Computed values

RuTiAl in I4mm | PBEsol (remark: doubtful: it relaxed to a cell whose proportions differ from the given one's by over 8%) | cell volume per atom 14.4 Å3/atom
SrAgIBr₅ in P1 | PET-OMAD-S (machine-learned potential) | cell volume per atom 36.5 Å3/atom
Ca₆Mg₃AgAu₂ in Cmmm | HSE06 | theoretical band gap 0.00 eV
monoclinic wolframite-type copper tungstate, under biaxial strain of +3% in the (010) plane | PBEsol (remark: not the ground state) | minimum optical phonon frequency ω_min at the Γ point (imaginary modes negative) 81.65 cm-1
LaSBr in P4/nmm | r2SCAN-L (remark: doubtful: it includes the strain energy of another functional's geometry) | enthalpy of formation -2.40 eV atom⁻¹
Ge₃Si₂C in I-4m2, under 2.5 GPa | BEEF-vdW | cell volume per atom 18.2 Å3/atom
Cr3N in P6322 | MS-B86bl | enthalpy of formation 0.01 eV atom⁻¹
AlGa3Se4Te2 in Cm | MGGAC | theoretical band gap 1.87 eV
BaPbS₂ in Pm, fixed BaSnS₂ cell | PET-OMAD-S (machine-learned potential) | minimum optical phonon frequency ω_min at the Γ point (imaginary modes negative) 48.10 cm-1
HfSnS₄ in P-3m1, under biaxial strain of +1% in the (0001) plane | vdW-DF-cx | theoretical smallest direct gap 1.546 eV
ScCuRhSi₂ in I-4m2 | PBEsol | minimum optical phonon frequency ω_min at the Γ point (imaginary modes negative) 134.5 cm-1
Mg2Cd2Hg2TeS5 in C2, -3% uniaxial strain along [010] | MACE-MPA-0 (machine-learned potential) (remark: without LO-TO splitting) | highest Γ-point phonon frequency 305 cm-1
GeSi₂ in Imma, under 6 GPa | LDA | cell volume per atom 19.4 Å3/atom
PdPtAgGa in I4/mmm, under biaxial strain of +2% in the (001) plane | HISS | cell volume per atom 15.5 Å3/atom
ordered HfSi₀.₅Ge₀.₅ in Pmn2₁ | r2SCAN | enthalpy of formation -0.76 eV atom⁻¹
Ti₂AgAl₃ in P3m1 | PET-OMAD-S (machine-learned potential) | minimum optical phonon frequency ω_min at the Γ point (imaginary modes negative) 53.69 cm-1